Simulation summary

In2Si2O7 (#12), wavelength: 589 by HSE06 hybrid DFT → index of refraction at λ = 589 nm (HSE06) 1.74, birefringence at 589 nm from the HSE06 band structure 0.063
Mn7F16(01-12) slab (#148) by r2SCAN meta-GGA → γ_surf 0.52 J/m2